DFT results

A neutral Cr vacancy (site 1 of 2) in MnCr₂GeSe₆ [R3] (calculated in a cell of 30 atoms) was studied in DFT-LDA, where its N(E) within ~0.4 eV of E_F equals 0.418 states/eV per atom, its spin polarization around the Fermi energy equals 42.38 %, its net spin magnetic moment per cell equals 22.93 Bohr magnetons and its largest on-site spin moment equals 3.924 Bohr magnetons.
the ordered In₀.₇₅Ga₀.₂₅As (11-20) surface [P3m1] (8.4 Å slab) was studied in rev-vdW-DF2, where its E_vac − E_CBM equals 4.16 eV.
The (110) surface of TaCu2Al [P4/mmm] (8.1 Å film) was studied in r²SCAN (remark: doubtful), where its N(E) within ~0.2 eV of E_F equals 0.511 states/eV per atom.
Ca₂GeS₄ [Fddd] was studied in r²SCAN, where its harmonic average of the effective mass of holes over crystal directions equals 0.886 m0.
ordered Mo₀.₅W₀.₅Ti₂Al₃ [Cm] was studied in LAK (remark: doubtful: it includes the strain energy of another functional's geometry), where its ΔE_mix vs. Amm2 WTi₂Al₃ and Amm2 MoTi₂Al₃ equals 0.065 meV atom⁻¹.
Within HSE, a neutral Ti self-interstitial in Ti₇Co₃ [P6₃mc] (40-atom host supercell, Ti-rich regime) (remark: doubtful: it includes the strain energy of another functional's geometry) is found to have a formation enthalpy of 1.31 eV.
Within r²SCAN, the Tl₂TiO₃ (100) surface [Pnma] (6.3 Å slab) is found to have a surface energy per unit area of 0.33 J m⁻².
Within r²SCAN, Cd₄O₂SeS [I-4] is found to have a harmonic average of the effective mass of holes over crystal directions of 0.208 m0, a Hill-averaged shear modulus G_H of 16.00 GPa, a VRH-averaged elastic modulus E of 44.94 GPa, a ΔE_mix vs. I-42d Cd₂OS and I-42d Cd₂OSe of 2.508 meV atom⁻¹, a ν (Hill average) of 0.404 and a polycrystalline longitudinal elastic wave velocity v_l of 4.128 km/s.